Formula, Symmetry, Theory, Mean atomic volume [Å3/atom]
strontium zirconium selenide, Pnma, DFT-PBEsol, 24.9
Ag2CdGeSTe3, Cm, DFT-PBEsol, 28.7
Sr2CoPtO6, I4/m, DFT-PBEsol, 11.7
CrIr5, P4/mmm, r2SCAN+rVV10, 13.6
Au2SeSO8, P-4, MACE-MPA-0 (machine-learned potential), 15.6
Zr5AlPb2, I4/mcm, DFT-PBEsol, 21.7
VPt2Si3, P-4m2, DFT (r2SCAN), 16.0
Bi2Te2Se, P2_1/m, hybrid DFT (HSE06), 33.7
Mg3Tl4Al2, C2/m, DFT-PBEsol, 23.3
Sc4Pd4SnPb, P4/m, PET-OMat-S (machine-learned potential), 19.7
V2TiMoO8, Immm, DFT-PBEsol, 10.2
Sc5RhIn4, P4/mmm, PET-OMat-S (machine-learned potential), 21.5